decomposition of surface-bound CH₂CH to surface-bound C₂H₂ and hydrogen adatom on Mo(110) by harmonic transition-state theory on r2SCAN+rVV10//rev-vdW-DF2 (remark: the same calculation in rev-vdW-DF2 missed its lab check on barriers; the saddle is mainly another motion than the bond's breaking) => log10 k_fwd (s⁻¹) at 200 °C 12.5, log10 k_fwd (s⁻¹) at 300 °C 12.5, log10 k_fwd (s⁻¹) at 400 °C 12.5, log10 of the reverse rate coefficient in s⁻¹ per surface site at 300 °C, for unit coverages of the reacting species 1.3
(0001) plane of low quartz (α-SiO₂) with a silanol number of 9.7 OH/nm² (all geminal), ordered monolayer of the aminosilane C14H16F17NSi (O-H* + R-SiMe2(NMe2) → O-SiMe2R* + HNMe2, R = 1H,1H,2H,2H-perfluorodecyl), surface density 3.25 molecules per nm², 2 in each cell by optB88-vdW on rev-vdW-DF2 geometries (remark: this kind of calculation missed its lab check; such changes were mostly too negative) => ΔΦ (vacuum level shift, no band bending) 0.47 eV
the aqueous conversion of [MoO2(C3H5O3)(OH)(H2O)] (octahedral, singlet, ligand bound by 1 alcohol O and 1 carboxyl O, protonated at carboxyl O) to [MoO2(C3H5O3)(OH)] (trigonal bipyramidal, singlet, ligand bound by 1 alcohol O and 1 carboxyl O, protonated at carboxyl O), balanced by liquid water; ligand, in any protonation state: L-lactate by ωB97M-V/SMD//B3LYP-D4 with 12 explicit outer waters and a learned potential's vibrations (remark: not checked against measurements; unsure by about 10 kJ/mol) => standard Gibbs free energy change at 25 °C 26.0 kJ/mol
peroxide state of self-trapped holes (charge +2) in amorphous In-Ga oxide with cation ratio In:Ga = 1:1, within a few Å of a VBM O site, initial bond lengths: O–Ga 1.85 Å, O–In 2.06 and 2.16 Å by DD-PBE0 (remark: a learned potential made the glass; not checked against measurements, and a related check on crystals missed; a single hole may be bound too weakly; one site in one model) => effective electron–electron correlation energy U -0.69 eV
3C-carborundum, cobalt incorporated on the silicon sublattice, most favourable atomic arrangement for each defect charge by HSE06 (remark: not checked against measurements) => E_f(strained) − E_f(unstrained) for q = +1 at EF = E_VBM, hydrostatic ΔV/V0 = -1.5% -15 meV, E_f(strained) − E_f(unstrained) for q = +1 at EF = E_VBM, hydrostatic ΔV/V0 = +1.5% 15 meV, ΔEf at -2% biaxial strain in the (001) plane, lowest-energy defect orientation, q = +1, EF = E_VBM 46 meV, ΔEf at +2% biaxial strain in the (001) plane, lowest-energy defect orientation, q = +1, EF = E_VBM 166 meV, E_form(ε = -1%) − E_form(ε = 0), uniaxial σ ∥ [110], q = +1, EF = EV, lowest-energy orientation 60 meV, E_form(ε = +1%) − E_form(ε = 0), uniaxial σ ∥ [110], q = +1, EF = EV, lowest-energy orientation 45 meV
LiNbO3-type lithium metatantalate, fluorine interstitial defect by HSE06 (remark: a lower state may be missing; a further charge may be stable; this method missed its lab check) => lowest stable defect charge state -1 e
monoclinic ordered In₀.₁₂₅Al₀.₈₇₅N in No. 8, tungsten interstitial defect, alloy with an ordered atomic arrangement by HSE06 (remark: a lower state may be missing; this method missed its lab check on levels) => zero-phonon line (ZPL) for electron capture at q = +3 2.47 eV, Franck-Condon shift dFC for capture of an electron by a center of charge +3 0.65 eV, average phonon energy for electron capture in charge state +3 80 meV, HR factor S, lower limit (e⁻ capture, charge state +3) 8.1, classical barrier for electron capture by multiphonon emission at a center of charge +3 1.28 eV, luminescence band maximum for radiative capture of an electron by the defect with charge +3 1.82 eV
CH₃C(O)NCH_ads on iridium (111) by r2SCAN+rVV10//rev-vdW-DF2 (remark: the same calculation in rev-vdW-DF2 missed its lab check) => formation energy relative to CH₄(g), NH₃(g), H₂O(g) and H₂(g) 3.34 eV
NbI₂⁺ formation from gas-phase NbI₃ (e⁻ + NbI₃ → NbI₂⁺ + I + 2e⁻) by CCSD(T)//ωB97X-D3(BJ) (remark: not checked against measurements; includes a large, rough spin-orbit shift) => thermodynamic energy threshold E_thr at 0 K 10.55 eV
single Zr vacancy at the mixed Si/Zr-terminated ZrSi(001) surface (CrB type), ideal bulk-truncated surface by RPBE (remark: the same calculation in r2SCAN missed its lab check on pure metals' adatoms; uses lower magnetic states in which it wasn't relaxed; this ideal face wouldn't be stable in equilibrium) => migration barrier along [100] 2.21 eV, E_f + Em, diffusion ∥ [100], stoichiometric, 300 °C 2.77 eV
RuOCl₃⁺ formation from gas-phase RuOCl₄ (e⁻ + RuOCl₄ → RuOCl₃⁺ + Cl + 2e⁻) by r2SCAN-D4//ωB97X-D3(BJ) (remark: not checked against measurements) => thermodynamic energy threshold E_thr at 0 K 11.08 eV
elemental silicon, boron–vacancy pair, total magnetic moment 1 μB for q = 0 and 2 μB for q = -1 by HSE06 (remark: the spin is unsure) => mass-weighted structural difference ΔQ = (Σ mi ΔR_i²)^½ between charge states 0 and -1 3.39 amu^½ Å, ΔR_max between charge states 0 and -1 0.27 Å
Ir_5 cluster on the clean W-terminated WC(0001) surface, energetically best arrangement flat on the substrate by r2SCAN+rVV10 => minimum Ir–Ir distance within the cluster 2.82 Å, shortest interatomic distance to W in the surface 2.43 Å, Bader net charge on the supported cluster (positive = electron-deficient) -3.87 e, net Hirshfeld spin moment of the cluster 0.0 Bohr magnetons, cluster adhesion energy referenced to the unrelaxed gas-phase cluster in its supported shape (positive means bound) 29.42 eV
a-Ga-Zn-O (cation ratio Ga:Zn = 2:1), O atom (neighbours Ga at 1.87 Å (which has 5 O), Ga at 1.92 Å (3 O), Zn at 1.93 Å (4 O); 3.07 Å from the defect) at an O vacancy (charge 0; the missing O was bonded to 3 Ga; nearest metals Ga at 1.6 Å, Ga at 1.7 Å, Ga at 2.4 Å, Ga at 2.8 Å and Zn at 3.1 Å) by r2SCAN (remark: not checked against measurements; a learned potential made the glass; includes a lasting rearrangement of the glass; with the core hole its sign may differ) => O 1s XPS binding energy shift (initial-state approximation) referenced to the mean of all O sites in the defect-free film -0.95 eV, initial-state contribution to the O 1s binding energy shift, referenced to the same atom with no defect present -0.48 eV
first transition state in the aqueous cleavage of the Si-C bond of Si(OH)3-CH2SiH3 (a cluster model of SiC or SiCO) by NH2O⁻, 3 further explicit waters, etchant at 1 mol/L, associative path; at this point: Si-O forms by ωB97M-V/SMD//B3LYP-D4 => Wiberg bond order (WBO) of the silicon–carbon bond to the leaving group 0.74, IAO net charge q(Si) of the central atom 1.78 e, IAO charge on the leaving C -1.11 e, WBI(Si–O, forming) 0.22
Nb(CH₃)₃Cl₂* + Si* -> Nb(CH₃)₃Cl* + SiCl* step on the Si-terminated NbSi₂(101̄2) slab by optB88-vdW//rev-vdW-DF2 (remark: the same calculation in rev-vdW-DF2 missed its lab check; the saddle has no imaginary mode on a rigid slab) => activation energy relative to the separately adsorbed reactants 0.64 eV
gas-phase dissociation Ir(EtCp)(CO)⁺ → Ir(CO) + EtCp⁺ by ωB97M-V//ωB97X-D3(BJ) (remark: not checked against measurements; a ground state's spin is unsure) => D(0 K) 4.48 eV
polar orthorhombic (Pca21) ZrO2 with Er on 6.25% of the cation sites and compensating vacancies on 1.56% of the O sites, (001) film at 0% biaxial strain, one quasi-random Zr30Er2O63 cell by LDA (remark: not checked against measurements) => unit-cell parameter a 5.219 Å, b lattice parameter 5.030 Å, c-axis length 5.058 Å
(505̄2) twin grain boundary in WC-structure MoP by r2SCAN (remark: not checked against measurements; a lower structure may exist; the cut leaves faces that lie above the crystal's plain ones; may depend on the cell's size) => interfacial work of separation 3.38 J m-2
oxygen vacancy in amorphous In–Zn–O (In:Zn = 5:1), number of atoms: 174, sample index: 7 by HSE06 (relaxed in HSE06) + transition-state theory with r2SCAN prefactors (remark: a learned potential made the glass; not checked against measurements; the highest saddle's energy is only estimated; corrected for the glass's own relaxation) => log10(D [cm²/s]) (q = +2, T = 100 °C) -13.7, log10(D [cm²/s]) (q = +2, T = 200 °C) -11.1, log10(D [cm²/s]) (q = +2, T = 300 °C) -9.3, log10(D [cm²/s]) (q = +2, T = 400 °C) -8.2
SnO₂ (P42/mnm) with a substitutional sulfur concentration of 1.1×10²¹ cm⁻³ (2.08% of the oxygen positions), periodic array of neutral dopants, at the undoped r2SCAN lattice, site symmetry m, no spin-orbit coupling by HSE06 on r2SCAN geometries (remark: not checked against measurements; another form is close in energy, and other methods may prefer it) => electron–dopant coupling strength (RMS matrix element × cell volume, Δk = 0.65 Å⁻¹, 1.50 eV from the CB edge) 22 eV Å³
CCH₂CH₂CH(O)CHC_ads on ruthenium (0001) by rev-vdW-DF2 => net Bader charge of the adsorbate -1.39 e, ΔWF on adsorption, 1.02 nm² per adsorbate -0.87 eV, top harmonic vibrational frequency of the adsorbed species 3030 1/cm
monoclinic (P21/c) Hf0.5Zr0.5O2 with Ge on 3.12% of the cation sites and uncompensated vacancies on 3.12% of the O sites, stress-free, one quasi-random Zr16Hf15GeO62 cell by HSE06 (remark: not checked against measurements) => shortest lattice parameter of the pseudocubic cell 5.138 Å, intermediate-length cell edge in the pseudocubic setting 5.176 Å, pseudocubic long-axis length 5.325 Å
amorphous mixed oxide of indium, gallium and zinc in the atomic proportions 2:2:1, O atom (bonded to 3 In and 1 Ga at 2.09 to 2.29 Å), quenched, defect-free, sample ID 5 by r2SCAN with semicore states (remark: such values missed their lab check; a learned potential made the glass) => oxygen-17 quadrupolar coupling C_Q -2.12 MHz